Simulation summary

Formula, Space group, Functional, Result, observed
Pd2IrO6, Pnnm, r2SCAN, cell volume per atom 11 Å³ per atom, -
monoclinic V-Mo compound V10Mo, C2/m, r2SCAN, n(V 3d) per atom summed over filled states 4.0; mean energy of the filled vanadium 3d states measured from the Fermi level -1.44 eV; n(Mo 4d) per atom summed over filled states 5.5; mean energy of the filled molybdenum 4d states measured from the Fermi level -2.19 eV, -
orthorhombic YSc2PtAu2In3, Amm2, r2SCAN, bulk resistivity times mean free path along the axis where the product is largest 44.7 ×10⁻¹⁶ Ω m², -
trigonal SrV2F6 (strontium vanadium fluoride), P-31m, r²SCAN+U, ΔEf -3.4 eV per atom, -
δ-Gd2Si2O7, Pnma, r2SCAN, effective mass of holes in the b direction 2.2 m_e; effective mass of holes in the c direction 4.2 m_e, -
tetragonal Sr3Ta2O2N4, I4/mmm, r2SCAN, minimum Ta–O interatomic distance 1.91 Å; minimum Ta–N interatomic distance 2.05 Å; minimum Sr–O interatomic distance 2.51 Å; minimum Sr–N interatomic distance 2.71 Å, -
orthorhombic Nb-Cr-Mn-Fe compound Nb4Cr5MnFe2, Amm2, r2SCAN, main component Vzz of the EFG tensor at Mn -1.84 ×10²¹ V/m²; ηQ(Mn) 0.09; size of the Mn NMR quadrupolar coupling CQ 14.7 MHz; highest pure quadrupole resonance frequency of manganese 4.40 MHz; main component Vzz of the EFG tensor at Fe -2.21 ×10²¹ V/m²; ηQ(Fe) 0.26, -
orthorhombic Sr3Bi2O (strontium bismuth oxide), Pbam, r²SCAN+rVV10, plasma energy 0.42 eV; rms Fermi velocity ⟨v_F²⟩^(1/2) 2.11 ×10⁵ m/s; product of electrical resistivity ρ and carrier mean free path λ 636 ×10⁻¹⁶ Ω m²; smallest principal plasma frequency 0.32 eV; maximum plasma energy ħω_p 0.49 eV; resistivity–mean free path product along the best axis 526 ×10⁻¹⁶ Ω m², -
tetragonal Ca-Mg-Ag-Ga compound CaMgAgGa2, I-4m2, r2SCAN, color coordinate L* 80; a* coordinate in CIELAB color space -2; b* coordinate in CIELAB colour space 2; chroma C* 3, -
monoclinic CsZnGaBr4 (cesium zinc gallium bromide), P2_1/m, r²SCAN+rVV10, electron effective mass along [100] 0.50 m_e; electron effective mass along [010] 1.0 m_e; electron effective mass perpendicular to the ab plane 6.3 m_e, -
tetragonal Ti-Mn-Pt compound Ti2MnPt, P4/mmm, r2SCAN, average net Bader charge per Ti atom 1.35 e; average net Bader charge per Mn atom -1.04 e; average net Bader charge per Pt atom -1.67 e, -
orthorhombic ZrO2 (zirconium oxide), Pnma, r2SCAN, bandgap pressure coefficient αP 13.3 meV/GPa; computed change in band gap per unit volumetric strain -2.24 eV; computed direct-gap volume deformation potential aV -0.53 eV; bulk modulus 168 GPa, bulk modulus 332 GPa (cotunnite)